1. GaZnAg$_2$ (P4/mmm, tetragonal): r²SCAN volume-normalized absorption cross section of a small nanosphere in water (400–700 nm) 10 μm²/μm³, volume-normalized absorption cross section of a small nanosphere in water (700–1350 nm) 2.6 μm²/μm³
2. AgMn5Br12 (C2/m): r2SCAN+U+rVV10 m$_{dh}$* 6.1 mₑ, N$_v$ at room temperature 3.7e+20 cm^-3, energy separation to the next valence band of the same spin 0.02 eV
3. Lu2CoB6 (Pbam): r²SCAN ρλ figure of merit along the worst transport axis 62.6 ×10⁻¹⁶ Ω m², current spin polarisation P 62 %
4. Pt$_2$Ca$_3$P$_4$ (C2/m, monoclinic): r²SCAN DOS at E$_F$ 0.34 per eV per atom
5. PbLi$_2$P$_2$O$_7$ (R32, rhombohedral): r²SCAN valence-band separation E$_{v1}$ − E$_{v2}$ 0.48 eV
6. Ti(IO3)4 (P-1): r²SCAN valence-band separation E$_{v1}$ − E$_{v2}$ 0.09 eV
7. Zn$_3$Au$_2$Y$_3$ (Cmcm, orthorhombic): r²SCAN Fermi-level DOS including spin-orbit effects 0.69 per eV per atom
8. AlGdCl$_6$ (C2, monoclinic): r2SCAN+rVV10 shifted to the HSE06 gap RI (λ = 589 nm, ⊥ ab plane) 1.72, real part of the refractive index for E ∥ a at 589 nm 1.77, index of refraction along b at a wavelength of 589 nm 1.77
9. ZrSr$_2$Se$_4$ (Pbam, orthorhombic): r2SCAN+rVV10 V$_{zz}$(Sr) -4.15 ×10²¹ V/m², asymmetry parameter of the electric field gradient at Sr 0.93, unsigned quadrupole coupling constant (QCC) of Sr 30.6 MHz, highest NQR transition frequency for Sr 4.73 MHz, V$_{zz}$(Zr) -8.46 ×10²¹ V/m², asymmetry parameter of the electric field gradient at Zr 0.25
10. MoNb$_5$Ta$_2$ (I4/mmm, tetragonal): r²SCAN average Ta Bader charge -0.10 e, average Nb Bader charge 0.18 e, average Mo Bader charge -0.71 e
11. C$_{14}$H$_{18}$O$_7$ (P2$_1$, monoclinic): r2SCAN+rVV10 conduction-band effective mass 5.10 mₑ
12. HfSb (P6$_3$/mmc, hexagonal): r²SCAN average interband contribution to Im(ε) in the 800–2500 nm range 23